Calculated properties

Crystal; Symmetry; Case; Method; Remark; Emission peak energy for radiative hole capture in charge state 0 [eV]
α-Al₂O₃; R3̄c; substitutional cerium on the aluminum site (CeAl); r2SCAN with HSE06 band edges; "such peaks were too low in GaN; not checked against measurements"; 3.24